{"compound": "YMg2Sn", "space_group": "P4/mmm", "method": "r²SCAN", "mean Bader charge (Y) [e]": 1.27, "mean Bader charge (Mg) [e]": 0.68, "mean Bader charge (Sn) [e]": -2.62}
{"compound": "Hf9Mo4Si", "space_group": "P63/mmc", "method": "r²SCAN", "mean Bader charge (Hf) [e]": 0.86, "mean Bader charge (Mo) [e]": -1.36, "mean Bader charge (Si) [e]": -2.27}
{"compound": "Cl5P4S6Ta", "space_group": "P-1", "method": "r2SCAN+rVV10", "mean Bader charge (Ta) [e]": 2.56, "mean Bader charge (P) [e]": 0.94, "mean Bader charge (S) [e]": -0.60, "mean Bader charge (Cl) [e]": -0.55}
{"compound": "trigonal barium disilicide", "method": "r²SCAN", "mean Bader charge (Ba) [e]": 1.14, "mean Bader charge (Si) [e]": -0.57}
{"compound": "GeNa2Se4Zr", "space_group": "P2/m", "method": "r²SCAN", "mean Bader charge (Na) [e]": 0.86, "mean Bader charge (Zr) [e]": 2.04, "mean Bader charge (Ge) [e]": 0.81, "mean Bader charge (Se) [e]": -1.14}
{"compound": "BBiS4Sr", "space_group": "P21/m", "method": "r²SCAN", "mean Bader charge (Sr) [e]": 1.57, "mean Bader charge (Bi) [e]": 1.42, "mean Bader charge (B) [e]": 1.62, "mean Bader charge (S) [e]": -1.15}
{"compound": "Cl6K3Ru", "space_group": "P21/c", "method": "r2SCAN+rVV10", "mean Bader charge (K) [e]": 0.86, "mean Bader charge (Ru) [e]": 1.24, "mean Bader charge (Cl) [e]": -0.64}
{"compound": "CsRb14Tl27", "space_group": "P-62m", "method": "r²SCAN", "mean Bader charge (Cs) [e]": 0.65, "mean Bader charge (Rb) [e]": 0.70, "mean Bader charge (Tl) [e]": -0.39}
{"compound": "C11H12O2S2", "space_group": "P21", "method": "r2SCAN+rVV10", "mean Bader charge (C) [e]": -0.08, "mean Bader charge (H) [e]": 0.07, "mean Bader charge (O) [e]": -1.33, "mean Bader charge (S) [e]": 1.34}
{"compound": "AsBiNb2Ru2", "space_group": "Pm", "method": "r²SCAN", "mean Bader charge (Nb) [e]": 1.25, "mean Bader charge (Ru) [e]": -0.90, "mean Bader charge (Bi) [e]": -0.16, "mean Bader charge (As) [e]": -0.54}
{"compound": "BeFePt2", "space_group": "P4/mmm", "method": "r²SCAN", "mean Bader charge (Fe) [e]": 0.79, "mean Bader charge (Pt) [e]": -1.21, "mean Bader charge (Be) [e]": 1.63}
{"compound": "Cu2GaTeS2", "space_group": "Cc", "method": "r²SCAN", "mean Bader charge (Cu) [e]": 0.53, "mean Bader charge (Ga) [e]": 0.99, "mean Bader charge (Te) [e]": -0.40, "mean Bader charge (S) [e]": -0.83}
{"compound": "BaPd2Ga2", "space_group": "I4/mmm", "method": "r²SCAN", "mean Bader charge (Ba) [e]": 1.27, "mean Bader charge (Pd) [e]": -0.91, "mean Bader charge (Ga) [e]": 0.28}
{"compound": "BiC2SnY4", "space_group": "P-6m2", "method": "r²SCAN", "mean Bader charge (Y) [e]": 1.72, "mean Bader charge (Sn) [e]": -1.19, "mean Bader charge (C) [e]": -2.33, "mean Bader charge (Bi) [e]": -1.05}
{"compound": "Br2PaSe", "space_group": "P21/m", "method": "r2SCAN+rVV10", "mean Bader charge (Pa) [e]": 2.21, "mean Bader charge (Se) [e]": -1.03, "mean Bader charge (Br) [e]": -0.59}
{"compound": "Cu5Ni2Zn5", "space_group": "C2/m", "method": "r²SCAN", "mean Bader charge (Ni) [e]": -0.18, "mean Bader charge (Cu) [e]": -0.12, "mean Bader charge (Zn) [e]": 0.19}
{"compound": "Ag2Ba3Ga4", "space_group": "C2/m", "method": "r²SCAN", "mean Bader charge (Ba) [e]": 1.16, "mean Bader charge (Ag) [e]": -0.68, "mean Bader charge (Ga) [e]": -0.53}
{"compound": "Au2SiTe3", "space_group": "Imm2", "method": "r2SCAN+rVV10", "mean Bader charge (Au) [e]": -0.26, "mean Bader charge (Si) [e]": 0.66, "mean Bader charge (Te) [e]": -0.05}
{"compound": "Lu2CH2", "space_group": "P-3m1", "method": "r²SCAN", "mean Bader charge (Lu) [e]": 1.82, "mean Bader charge (C) [e]": -2.21, "mean Bader charge (H) [e]": -0.72}
{"compound": "CoInSe3Ti", "space_group": "P21/m", "method": "r²SCAN", "mean Bader charge (Co) [e]": 0.47, "mean Bader charge (In) [e]": 0.65, "mean Bader charge (Ti) [e]": 1.65, "mean Bader charge (Se) [e]": -0.92}
{"compound": "CoEr3Si3", "space_group": "C2/m", "method": "r²SCAN", "mean Bader charge (Er) [e]": 1.45, "mean Bader charge (Co) [e]": -0.65, "mean Bader charge (Si) [e]": -1.23}
{"compound": "AsBFr3P", "space_group": "Cc", "method": "r2SCAN+rVV10", "mean Bader charge (Fr) [e]": 0.74, "mean Bader charge (B) [e]": -0.71, "mean Bader charge (As) [e]": -1.00, "mean Bader charge (P) [e]": -0.51}
{"compound": "C25H35NO4", "space_group": "P1", "method": "r2SCAN+rVV10", "mean Bader charge (C) [e]": 0.18, "mean Bader charge (H) [e]": 0.04, "mean Bader charge (O) [e]": -1.16, "mean Bader charge (N) [e]": -1.28}
{"compound": "H7KMg2Na2", "space_group": "I4/mmm", "method": "r2SCAN+rVV10", "mean Bader charge (K) [e]": 0.77, "mean Bader charge (Na) [e]": 0.86, "mean Bader charge (Mg) [e]": 1.65, "mean Bader charge (H) [e]": -0.83}